Simulation summary

Within DFT (PBE), rhombohedral YLa3O6 [R-3] ((0001) in-plane biaxial strain of -2%) is found to have an atomic volume of 17.4 Å3/atom. HfZrGe2O8 [I-4] was studied in DFT (PBEsol), where its atomic volume equals 10.3 Å3/atom.